{"formula": "4Hb-tantalum disulphide", "case": "-0.75% biaxial strain parallel to (11-20)", "xc": "r2SCAN+D3(BJ)", "density of states within about 0.4 eV of the Fermi energy [states/eV per atom]": 0.506, "strain energy [meV atom⁻¹]": 0.854, "average in-plane stress (tensile positive) [GPa]": -0.955}
{"formula": "CdGa2GeAs4", "sg": "I-42m, tetragonal", "xc": "DFT-r2SCAN", "formation energy [eV per atom]": -0.3}
{"formula": "Sb2ZrO5", "sg": "Cmc21", "xc": "DFT-r2SCAN", "remark": "doubtful: two programs disagree under PBEsol", "hole conductivity effective mass (directional harmonic mean) [m₀]": 1.425}
{"formula": "Au2SbTe", "sg": "P-6m2", "case": "on the lattice of Cu2SbTe", "xc": "DFT-HSE06", "calculated band-gap energy [eV]": 0.0}
{"formula": "InAl2BN4", "sg": "P-42m, tetragonal", "xc": "DFT-PBEsol", "wavenumber of the lowest-lying optical phonon at the Brillouin zone centre (negative if imaginary) [cm-1]": 206.2, "κl,avg (300 K) [W/mK]": 48.90, "300 K lattice thermal conductivity (LTC) transverse to the c axis [W/mK]": 51.49, "phonon thermal conductivity along the c-axis at 300 K [W/mK]": 43.72, "mean phonon thermal conductivity κph at 300 K, excluding phonon-isotope scattering [W/mK]": 49.33}
{"formula": "PdAlSn", "sg": "F-43m, cubic", "xc": "DFT (LDA)", "wavenumber of the lowest-lying optical phonon at the Brillouin zone centre (negative if imaginary) [cm-1]": 177.4}
{"formula": "Sc2HfS4", "sg": "Cmmm, orthorhombic", "xc": "DFT-r2SCAN", "a-axis length [Å]": 7.386, "b [Å]": 10.27, "unit cell dimension c [Å]": 3.638, "calculated density [g cm⁻³]": 4.774, "avg. NN distance rNN [Å]": 2.574}
{"formula": "CsRb2Ir3S6", "sg": "Cm, monoclinic", "case": "-1% biaxial strain parallel to (001)", "xc": "DFT-r2SCAN", "strain energy [meV atom⁻¹]": 2.604, "average in-plane stress (tensile positive) [GPa]": -1.942}